Copper-site cadmium in cuprite (Cu2O) was studied in r2SCAN meta-GGA, where its distance from the Cd atom to its nearest neighbour, O (charge +1) equals 2.13 Å, its displacement of the Cd atom from the lattice site (charge +1) equals 0.01 Å, its distance from the Cd atom to its nearest neighbour, O (charge 0) equals 2.23 Å, its displacement of the Cd atom from the lattice site (charge 0) equals 0.54 Å, its distance from the Cd atom to its nearest neighbour, O (charge -1) equals 2.31 Å and its displacement of the Cd atom from the lattice site (charge -1) equals 0.43 Å.
Within HSE06 hybrid DFT, hafnium-site cadmium in polar orthorhombic HfO2 (Pca21) (remark: this charge state isn't settled) is found to have a distance from the Cd atom to its nearest neighbour, O (charge +2) of 2.16 Å, a displacement of the Cd atom from the lattice site (charge +2) of 0.10 Å, a distance from the Cd atom to its nearest neighbour, O (charge +1) of 2.11 Å, a displacement of the Cd atom from the lattice site (charge +1) of 0.10 Å, a distance from the Cd atom to its nearest neighbour, O (charge 0) of 2.12 Å and a displacement of the Cd atom from the lattice site (charge 0) of 0.08 Å.
Within HSE06 hybrid DFT, lanthanum-site cadmium in hexagonal La2O3 is found to have a distance from the Cd atom to its nearest neighbour, O (charge +1) of 2.15 Å, a displacement of the Cd atom from the lattice site (charge +1) of 0.47 Å, a distance from the Cd atom to its nearest neighbour, O (charge -1) of 2.19 Å, a displacement of the Cd atom from the lattice site (charge -1) of 0.33 Å, a distance from the Cd atom to its nearest neighbour, O (charge -3) of 2.65 Å and a displacement of the Cd atom from the lattice site (charge -3) of 0.34 Å.
Zirconium-site cadmium in monoclinic ZrO2 was studied in DD-RSH-CAM (remark: this charge state isn't settled), where its distance from the Cd atom to its nearest neighbour, O (charge +2) equals 2.15 Å, its displacement of the Cd atom from the lattice site (charge +2) equals 0.31 Å, its distance from the Cd atom to its nearest neighbour, O (charge +1) equals 2.22 Å, its displacement of the Cd atom from the lattice site (charge +1) equals 0.32 Å, its distance from the Cd atom to its nearest neighbour, O (charge 0) equals 2.17 Å and its displacement of the Cd atom from the lattice site (charge 0) equals 0.21 Å.